DFT results

Formula & Symmetry & Case & Theory & Remark & γ$_{surf}$ [J/m^2] \\
\hline
tetragonal AuCo (110) surface & No. 123 & 9.8 Å thick film & PBE & - & 1.33 \\
trigonal ZnHgS$_{2}$ (11-20) surface & No. 156 & 3.9 Å thick film & PET-MAD-S 1.6 (machine-learned potential) & - & 0.25 \\
monoclinic GaInO$_{3}$ (100) surface & - & 19.1 Å thick film & PBEsol+D3 & doubtful: it includes the strain energy of another functional's geometry & 0.79 \\
B1 BaTe (110) surface & - & 7.5 Å thick film & PBE & - & 0.54 \\
Ga2Al3Sb4As & R3m & (11-20) surface, 4.3 Å film & PBEsol+D3(BJ) & doubtful: it includes the strain energy of another functional's geometry & 0.74 \\
orthorhombic PtTiSi (010) surface & No. 62 & 5.7 Å thick film & PBEsol & doubtful: it includes the strain energy of another functional's geometry & 2.64 \\
orthorhombic PdK$_{2}$O$_{2}$ (010) surface & No. 71 & 10.5 Å thick film & LDA & doubtful: it includes the strain energy of another functional's geometry & 0.63 \\
cubic ReTe$_{2}$ (110) surface & No. 205 & 4.6 Å thick film & PBE & doubtful: it includes the strain energy of another functional's geometry & 0.63 \\
hexagonal BaGe$_{3}$ (10-11) surface & No. 194 & 7.7 Å thick film & PBEsol & - & 0.49 \\
monoclinic GaInSb$_{2}$ (010) surface & No. 8 & 8.5 Å thick film & PBEsol & - & 0.43 \\
monoclinic Co$_{2}$GeSi (100) surface & No. 4 & 13.6 Å thick film & MACE-MPA-0 (machine-learned potential) & - & 1.42 \\
hexagonal WN$_{2}$ (11-20) surface & No. 187 & 4.3 Å thick film & SevenNet-l3i5+D3(BJ) (machine-learned potential) & - & 2.63 \\